DFT results

Q: What does r2SCAN+rVV10 give for wurtzite-type Al$_{0.67}$Sc$_{0.33}$N with magnesium substituted on 4.17% and hafnium on 4.17% of the cation sites (zero stress, single Al$_{28}$Sc$_{16}$Hf$_{2}$Mg$_{2}$N$_{48}$ SQS, homogeneous polarization switching via the nonpolar h-BN-like phase) (remark: this method missed its lab check; probably an upper bound; real films switch at far lower fields)?
A: The intrinsic coercive field from the path's steepest slope (forward) is 9.2 MV/cm and the intrinsic coercive field from the path's steepest slope (backward) is 7.9 MV/cm.

Task: estimate the r2SCAN result for BeO (wurtzite), Mg content 41.7% of cation sites (zero stress, single Be$_{28}$Mg$_{20}$O$_{48}$ SQS, homogeneous polarization switching via the nonpolar h-BN-like phase) (remark: the same calculation in r2SCAN+rVV10 missed its lab check; real films switch at far lower fields).
Answer: intrinsic coercive field from the path's steepest slope (forward) 32.3 MV/cm and intrinsic coercive field from the path's steepest slope (backward) 38.7 MV/cm

Task: estimate the r2SCAN result for wurtzite-type GaN with zinc substituted on 12.5% and tungsten on 4.17% of the cation sites (zero stress, single Ga$_{40}$Zn$_{6}$W$_{2}$N$_{48}$ SQS, homogeneous polarization switching via the nonpolar h-BN-like phase) (remark: the same calculation in r2SCAN+rVV10 missed its lab check; real films switch at far lower fields).
Answer: intrinsic coercive field from the path's steepest slope (forward) 30.5 MV/cm and intrinsic coercive field from the path's steepest slope (backward) 30.9 MV/cm

Q: What does r2SCAN+rVV10 give for wurtzite AlN with Ca on 16.7% of the cation sites and Si on 16.7% of the cation sites ((0001) film at 0% biaxial strain, one quasi-random Al32Ca8Si8N48 cell, uniform polarization reversal through the layered hexagonal structure) (remark: this method missed its lab check; real films switch at far lower fields)?
A: The intrinsic coercive field from the path's steepest slope (forward) is 41.9 MV/cm and the intrinsic coercive field from the path's steepest slope (backward) is 43.7 MV/cm.

Task: estimate the r2SCAN+rVV10 result for polar orthorhombic ZrO$_{2}$ (space group Pca2₁) (biaxial strain -3% in the (011) film plane, domain-wall-free switching along the path that swaps polar and spacer layers) (remark: this method missed its lab check; real films switch at far lower fields).
Answer: intrinsic coercive field from the path's steepest slope (forward) 8.6 MV/cm and intrinsic coercive field from the path's steepest slope (backward) 8.6 MV/cm

Q: What does r2SCAN+rVV10 give for wurtzite Zn$_{0.67}$Mg$_{0.33}$O:Ga with 8.33% cation-site substitution and 4.17% of cation sites vacant for charge compensation (zero stress, single Zn$_{26}$Mg$_{16}$Ga$_{4}$O$_{48}$ SQS, homogeneous polarization switching via the nonpolar h-BN-like phase) (remark: this method missed its lab check; real films switch at far lower fields)?
A: The intrinsic coercive field from the path's steepest slope (forward) is 5.7 MV/cm and the intrinsic coercive field from the path's steepest slope (backward) is 4.0 MV/cm.

Q: What does LDA give for wurtzite-type GaN with zinc substituted on 4.17% and tin on 4.17% of the cation sites (zero stress, single Ga$_{44}$Zn$_{2}$Sn$_{2}$N$_{48}$ SQS, homogeneous polarization switching via the nonpolar h-BN-like phase) (remark: the same calculation in r2SCAN+rVV10 missed its lab check; real films switch at far lower fields)?
A: The intrinsic coercive field from the path's steepest slope (forward) is 38.7 MV/cm and the intrinsic coercive field from the path's steepest slope (backward) is 38.6 MV/cm.

Q: What does r2SCAN give for Er-doped polar orthorhombic ZrO$_{2}$ (Pca2₁) with Er on 6.25% of cation sites and charge-compensating vacancies on 1.56% of O sites ((111) film with ε$_{xx}$ = ε$_{yy}$ = -2% in the film plane, one Zr$_{30}$Er$_{2}$O$_{63}$ SQS supercell, all polar units switched together via the tetragonal phase) (remark: the same calculation in r2SCAN+rVV10 missed its lab check; real films switch at far lower fields)?
A: The intrinsic coercive field from the path's steepest slope (forward) is 6.9 MV/cm and the intrinsic coercive field from the path's steepest slope (backward) is 5.1 MV/cm.

Task: estimate the PBEsol result for wurtzite AlN with Mg on 25% of the cation sites and Hf on 25% of the cation sites, with the dopants filling whole columns along c (stress-free, Al24Mg12Hf12N48 cell, uniform polarization reversal through the layered hexagonal structure) (remark: the same calculation in r2SCAN+rVV10 missed its lab check; real films switch at far lower fields).
Answer: intrinsic coercive field from the path's steepest slope (forward) 6.6 MV/cm and intrinsic coercive field from the path's steepest slope (backward) 6.7 MV/cm

Q: What does r2SCAN+rVV10 give for Ga-doped polar orthorhombic Hf$_{0.5}$Zr$_{0.5}$O$_{2}$ (Pca2₁) with Ga on 12.5% of cation sites and charge-compensating vacancies on 3.12% of O sites (ε = +2% (biaxial), (001) film, Hf$_{14}$Zr$_{14}$Ga$_{4}$O$_{62}$ SQS supercell, uniform P reversal, oxygen moving across the cation planes via a Pbcm structure) (remark: this method missed its lab check; the polar phase is strongly distorted; includes an atom's hop to another site; real films switch at far lower fields)?
A: The intrinsic coercive field from the path's steepest slope (forward) is 21.4 MV/cm and the intrinsic coercive field from the path's steepest slope (backward) is 16.5 MV/cm.

Q: What does r2SCAN give for polar orthorhombic (Pca21) Hf0.5Zr0.5O2 ((101) film at +2% biaxial strain, one quasi-random Hf16Zr16O64 cell, uniform polarization reversal through the tetragonal structure) (remark: the same calculation in r2SCAN+rVV10 missed its lab check; the tetragonal structure is distorted; real films switch at far lower fields)?
A: The intrinsic coercive field from the path's steepest slope (forward) is 8.9 MV/cm and the intrinsic coercive field from the path's steepest slope (backward) is 9.3 MV/cm.

Q: What does r2SCAN give for wurtzite-type GaN with strontium substituted on 4.17% and germanium on 4.17% of the cation sites (zero stress, single Ga$_{44}$Sr$_{2}$Ge$_{2}$N$_{48}$ SQS, homogeneous polarization switching via the nonpolar h-BN-like phase) (remark: the same calculation in r2SCAN+rVV10 missed its lab check; real films switch at far lower fields)?
A: The intrinsic coercive field from the path's steepest slope (forward) is 41.3 MV/cm and the intrinsic coercive field from the path's steepest slope (backward) is 41.5 MV/cm.

Task: estimate the r2SCAN+rVV10 result for polar orthorhombic (Pca21) ZrO2 with La on 6.25% of the cation sites and Ta on 6.25% of the cation sites ((001) film at +2% biaxial strain, one quasi-random Zr28La2Ta2O64 cell, uniform polarization reversal with oxygen crossing the cation planes, through Pbcm) (remark: this method missed its lab check; real films switch at far lower fields).
Answer: intrinsic coercive field from the path's steepest slope (forward) 13.4 MV/cm and intrinsic coercive field from the path's steepest slope (backward) 13.5 MV/cm

Q: What does r2SCAN give for Be-doped polar orthorhombic HfO$_{2}$ (Pca2₁) with Be on 3.12% of cation sites and charge-compensating vacancies on 1.56% of O sites (ε = 0% (biaxial), (111) film, Hf$_{31}$BeO$_{63}$ SQS supercell, uniform P reversal, oxygen moving across the cation planes via a Pbcm structure) (remark: the same calculation in r2SCAN+rVV10 missed its lab check; real films switch at far lower fields)?
A: The intrinsic coercive field from the path's steepest slope (forward) is 26.3 MV/cm and the intrinsic coercive field from the path's steepest slope (backward) is 19.0 MV/cm.

Task: estimate the PBEsol result for BeO (wurtzite), Zn content 41.7% of cation sites (zero stress, single Be$_{28}$Zn$_{20}$O$_{48}$ SQS, homogeneous polarization switching via the nonpolar h-BN-like phase) (remark: the same calculation in r2SCAN+rVV10 missed its lab check; real films switch at far lower fields).
Answer: intrinsic coercive field from the path's steepest slope (forward) 35.5 MV/cm and intrinsic coercive field from the path's steepest slope (backward) 34.5 MV/cm

Q: What does PBEsol give for wurtzite-type AlN with calcium substituted on 25% and germanium on 25% of the cation sites (zero stress, single Al$_{24}$Ca$_{12}$Ge$_{12}$N$_{48}$ SQS, homogeneous polarization switching via the nonpolar h-BN-like phase) (remark: the same calculation in r2SCAN+rVV10 missed its lab check; real films switch at far lower fields)?
A: The intrinsic coercive field from the path's steepest slope (forward) is 30.6 MV/cm and the intrinsic coercive field from the path's steepest slope (backward) is 28.1 MV/cm.

Task: estimate the PBEsol result for Pca21 Hf$_{0.5}$Zr$_{0.5}$O$_{2}$ with N replacing 1.56% of the anions and F replacing 1.56% of the anions (fully relaxed, one Hf$_{16}$Zr$_{16}$O$_{62}$NF SQS, uniform shift-across (SA) switching path through Pbcm, O passing through the cation planes) (remark: the same calculation in r2SCAN+rVV10 missed its lab check; real films switch at far lower fields).
Answer: intrinsic coercive field from the path's steepest slope (forward) 17.3 MV/cm and intrinsic coercive field from the path's steepest slope (backward) 17.4 MV/cm

Q: What does r2SCAN give for wurtzite-type GaN with magnesium substituted on 8.33% and silicon on 8.33% of the cation sites (film orientation (0001), biaxial strain +2%, one Ga$_{40}$Mg$_{4}$Si$_{4}$N$_{48}$ SQS, switching path: uniform, via layered hexagonal) (remark: the same calculation in r2SCAN+rVV10 missed its lab check; real films switch at far lower fields)?
A: The intrinsic coercive field from the path's steepest slope (forward) is 36.5 MV/cm and the intrinsic coercive field from the path's steepest slope (backward) is 35.5 MV/cm.

Q: What does r2SCAN+rVV10 give for wurtzite AlN with Be on 4.17% of the cation sites and Sn on 4.17% of the cation sites (stress-free, one quasi-random Al44Be2Sn2N48 cell, uniform polarization reversal through the layered hexagonal structure) (remark: this method missed its lab check; real films switch at far lower fields)?
A: The intrinsic coercive field from the path's steepest slope (forward) is 30.5 MV/cm and the intrinsic coercive field from the path's steepest slope (backward) is 31.1 MV/cm.

Task: estimate the PBEsol result for Sr-doped polar orthorhombic Hf$_{0.75}$Zr$_{0.25}$O$_{2}$ (Pca2₁) with Sr on 3.12% of cation sites and charge-compensating vacancies on 1.56% of O sites (stress-free, one Hf$_{23}$Zr$_{8}$SrO$_{63}$ SQS, homogeneous ferroelectric reversal along the tetragonal-mediated path) (remark: the same calculation in r2SCAN+rVV10 missed its lab check; real films switch at far lower fields).
Answer: intrinsic coercive field from the path's steepest slope (forward) 13.1 MV/cm and intrinsic coercive field from the path's steepest slope (backward) 9.8 MV/cm

Q: What does r2SCAN give for Sr-substituted polar orthorhombic ZrO$_{2}$ with Sr on 3.12% of cation sites, having compensating vacancies on 1.56% and uncompensated vacancies on 3.12% of its O sites (zero external stress, one special quasi-random Zr$_{31}$SrO$_{61}$ cell, domain-wall-free switching with interchange of the spacer and polar layers) (remark: the same calculation in r2SCAN+rVV10 missed its lab check; real films switch at far lower fields)?
A: The intrinsic coercive field from the path's steepest slope (forward) is 7.7 MV/cm and the intrinsic coercive field from the path's steepest slope (backward) is 3.9 MV/cm.

Task: estimate the r2SCAN+rVV10 result for ZnS (wurtzite), Mg content 8.33% of cation sites (zero stress, single Zn$_{44}$Mg$_{4}$S$_{48}$ SQS, homogeneous polarization switching via the nonpolar h-BN-like phase) (remark: this method missed its lab check; real films switch at far lower fields).
Answer: intrinsic coercive field from the path's steepest slope (forward) 33.2 MV/cm and intrinsic coercive field from the path's steepest slope (backward) 33.8 MV/cm

Q: What does r2SCAN+rVV10 give for wurtzite-type GaN with magnesium substituted on 16.7% and silicon on 16.7% of the cation sites (film orientation (0001), biaxial strain +2%, one Ga$_{32}$Mg$_{8}$Si$_{8}$N$_{48}$ SQS, switching path: uniform, via layered hexagonal) (remark: this method missed its lab check; real films switch at far lower fields)?
A: The intrinsic coercive field from the path's steepest slope (forward) is 35.5 MV/cm and the intrinsic coercive field from the path's steepest slope (backward) is 36.0 MV/cm.

Q: What does PBEsol give for Gd- and F-doped o-HfO$_{2}$ (Pca2₁), Gd on 12.5% of cation sites and F on 6.25% of anion sites (fully relaxed, one Hf$_{28}$Gd$_{4}$O$_{60}$F$_{4}$ SQS, uniform shift-across (SA) switching path through Pbcm, O passing through the cation planes) (remark: the same calculation in r2SCAN+rVV10 missed its lab check; real films switch at far lower fields)?
A: The intrinsic coercive field from the path's steepest slope (forward) is 17.6 MV/cm and the intrinsic coercive field from the path's steepest slope (backward) is 17.2 MV/cm.